Calculated properties

formula, space group, case, functional, remark, result
"bare (010) surface of NiSi (space group Pnma, b < a and b < c)", -, "Si atom (bonded to 2 F, and to 2 Si of the surface) of intact adsorbed SiF2, θ = 0.89 nm⁻²", r2SCAN ΔSCF on r2SCAN+rVV10 geometries, "not checked against measurements; the thin slab distorts; the surface is metastable, as it has a lower form; at best metastable, as a reacted form is lower", "E_B(Si 2p3/2) + Φ(adsorbate-free surface) − E_B(Si 2p3/2 of Si bonded to 2 F in gas-phase SiF2) -4.48 eV; silicon 2p3/2 chemical shift (initial-state part, relative to silicon bonded to 2 F in SiF2 vapour, after adding the work function of the surface without adsorbates) -0.22 eV; final-state (FS) term of the Si 2p3/2 CLS (ref. Si bound to 2 F in SiF2 gas, adsorbate-free surface WF added) -4.26 eV"
H interstitial in amorphous In-Sn-O (In:Sn = 5:1), -, "155-atom model no. 3, E_F = E_CBM, chemical potential from ½H2", r²SCAN, a learned potential made the glass; not checked against measurements, "formation energy E^f[X^q] of the lowest-energy site, q = +1 -1.85 eV; minimum formation energy across sites in the -1 charge state, excluding non-hydride configurations at -1 1.05 eV; formation energy E_f at the most favorable site for OH with two neighboring trapped electrons at charge -1 0.13 eV"
O vacancy carrying 2 added H near the interface of an Al2O3 layer on Ga-terminated GaAs(001), -, "0.1 Å into the amorphous Al2O3 from interface 1, the upper cation-terminated (001) face of GaAs against Al2O3", r²SCAN, one site in one model; a metastable level in HSE06; includes a wider rearrangement of the stack; the same calculation in HSE06 missed its lab check, (-1/-2) charge transition level above the VBM of GaAs 0.62 eV
CHCHC* → CHC* + CH* on Ir(100), -, -, RPBE//rev-vdW-DF2, -, "intrinsic activation energy of the surface step, from the adsorbed reactant 1.05 eV"
rhombohedral LaAlO3, "R-3c, #167", P_La, r²SCAN, -, Bader charge of the P atom in charge state +2 3.85 e; Bader charge of the P atom in charge state 0 2.25 e
a shorted capacitor of polar (Pca21) Hf0.5Zr0.5O2 (001) between W(110) electrodes, -, "8 cation planes thick, ordered alloy, bcc W strained to fit the film, abrupt single-domain model, polarization counted from cubic fluorite, with Sc in place of all the outermost cations and 1/2 O removed for each outermost cation at its top interface, polarized away from the top interface, planes counted from the interface that the polarization points away from", r2SCAN+rVV10, not checked against measurements, out-of-plane polar cation–anion displacement in cation layer 2 0.30 Å; out-of-plane polar cation–anion displacement in cation layer 3 0.27 Å; out-of-plane polar cation–anion displacement in cation layer 4 0.28 Å; out-of-plane polar cation–anion displacement in cation layer 5 0.28 Å; out-of-plane polar cation–anion displacement in cation layer 6 0.28 Å; out-of-plane polar cation–anion displacement in cation layer 7 0.28 Å
bare GaN(10-10), -, "ordered monolayer of the phosphonic acid C6H7O3P (R-PO(OH)2 → RPO3H* + H*, R = phenyl, H* on a surface anion), 3.04 molecules per nm², 1 per cell", r2SCAN+rVV10 on rev-vdW-DF2 geometries, "not checked against measurements; protons moved, so the layer isn't quite the equation's product", SAM formation energy per molecule vs the unfunctionalized surface and gas-phase precursor (negative if exothermic) -5.84 eV
ferroelectric orthorhombic HfO2, -, "Lu_Hf, charge 0, spin 1/2, about C1 symmetry, nucleus: O with 3 Hf at 2.12 to 2.24 Å and 1 O at 2.34 Å, with the most spin", r2SCAN on HSE06 geometries, "a lower, rearranged state exists; the defect's images may have set the spin's place; the electron may be partly the host's own", ¹⁷O C_Q -6.72 MHz; Voronoi spin population of the atom 0.462 electrons
amorphous In-Ga oxide (In:Ga = 1:5), -, "Ga atom (bonded to 4 O; 3.75 Å from the defect) at interstitial H (charge -1; as a hydroxyl; nearest metals Ga at 2.4 Å, Ga at 2.5 Å, In at 2.6 Å, Ga at 3.0 Å and Ga at 3.1 Å)", r²SCAN, "not checked against measurements; a learned potential made the glass; metals trap two of the electrons, and in HSE06 such forms are almost never as stable as charge +1; without the cell's charged background, about 0.2 eV higher per unit of positive charge; with the core hole its sign may differ", Ga 1s XPS binding energy shift (initial-state approximation) referenced to the mean of all Ga sites in the defect-free film -0.15 eV; initial-state gallium 1s core-electron binding energy minus that of the same atom without the defect 0.05 eV
amorphous Si3N4 with 4.3 F and 4.3 NH per nm², -, "etch step (*N)2(*NH)SiF + HF(g) → (*N)(*NH)SiF2 + *NH (HF breaking the Si-N back bond (to *N)), at the Si that starts bonded to F at 1.59, N at 1.69, N at 1.80 and N at 1.84 Å, whose 1.80 Å bond breaks, 1.16 nm² cell", r2SCAN+rVV10, "not checked against measurements; a ligand bridges two atoms, which the equation doesn't show; its edge-sharing tetrahedra may be unusually reactive; one patch of a glass that a learned potential made; one site of one small amorphous model; the surface is metastable, as it has a lower form", energy of the product state with respect to the non-interacting reactants -0.38 eV
HCO adsorbed on Rh(111) precovered with 1.9 (Cp) per nm², -, 1.57 nm² cell, optB88-vdW//rev-vdW-DF2, the same calculation in rev-vdW-DF2 missed its lab check on clean surfaces, "formation energy E_f with respect to gaseous CH4, H2O and H2 1.11 eV"
β-Ga2O3, "C2/m, #12", "W_Ga, octahedral Ga site, charge state +2, 1 unpaired electron, no phonon–free-carrier scattering, 1×10²⁰ cm⁻³, 300 K, RTA", PBEsol (partly with r2SCAN force constants) + T-matrix and Boltzmann transport, the same calculation in r2SCAN missed its lab check on dopants that give free carriers; the defect's scattering is probably a little low; leaves out scattering by the defect's spin or reorientation, cut-off frequency below which phonon modes account for 50% of the lattice heat conduction 2.0 THz; MFP below which phonons contribute 50% of the lattice thermal conductivity 64 nm